- PdAgZnAl (F-43m): r²SCAN mass density 8.594 g/cm³, average distance from each atom to its closest neighbor 2.680 Å, lattice constant a 6.188 Å, avg. NN distance at the Al site (8 neighbors) 2.680 Å